{"compound": "porous organosilicate glass (SiCOH) with two methyl groups to three Si (modelled as Si27C18O45H54)", "system": "one H2O molecule, at one cell's bottleneck, centred 2.62 Å from the nearest atom of the undisturbed glass, closest contact H to H 2.50 Å", "method": "rev-vdW-DF2 on r2SCAN+rVV10 geometries", "remark": "the same calculation in r2SCAN+rVV10 missed its lab check on average over such films; the glass is a bond-switching model; one of the path's saddles is unconfirmed, so the barrier may be too low", "energy barrier for permeation from the gas phase to the highest saddle point on the most favourable path through the glass [eV]": -0.25, "percolation barrier for diffusion through the glass, measured from the deepest site [eV]": 0.22}
{"compound": "low-density non-crystalline SiO₂", "system": "one CO molecule, diffusion bottleneck of a single cell, in an Si9O9 ring, centered 2.6 Å from the closest atom of the guest-free glass, closest contact d(C–O) = 2.75 Å", "method": "PBE0-D3(BJ) on r2SCAN+rVV10 geometries", "remark": "not checked against measurements; the glass is a bond-switching model", "energy barrier for permeation from the gas phase to the highest saddle point on the most favourable path through the glass [eV]": -0.09, "percolation barrier for diffusion through the glass, measured from the deepest site [eV]": 0.21}